## β-N$_{4}$Si$_{3}$ (P6$_{3}$/m, hexagonal), defect pair of a N vacancy and H at an interstitial site, charge +1, spin 1/2, on the N site with 3 Si at a mean 1.73 Å, about Cs symmetry, nucleus: N with 3 Si at 1.69 to 1.74 Å, 3.16 Å from the atom with the most spin
hybrid DFT (HSE06) results
remark: this charge is never the stable one
smallest-magnitude principal value of the ¹⁴N hyperfine tensor: 21.3 MHz
¹⁴N HFC principal value A$_{ii}$ (second largest in magnitude): 21.5 MHz
largest-magnitude principal component of the nitrogen-14 hyperfine interaction: 33.5 MHz
core contribution to A$_{iso}$(¹⁴N): -3.56 MHz